Within r2SCAN+rVV10, RbTlThCl₆ (space group P3̄1c, No. 163) is found to have a Rb 4p electron count per atom (filled states) of 6.0, a mean energy of the filled rubidium 4p states measured from the valence band edge of -8.85 eV, a Tl 6s electron count per atom (filled states) of 2.0, a mean energy of the filled thallium 6s states measured from the valence band edge of -2.72 eV, a Tl 6p electron count per atom (filled states) of 0.7 and a Th 6d electron count per atom (filled states) of 2.0.